Calculated properties

Ba2Sr2PdAu3 [Pmm2] was studied in r2SCAN, where its avg. distance from Ba to its 7 NNs equals 3.354 Å.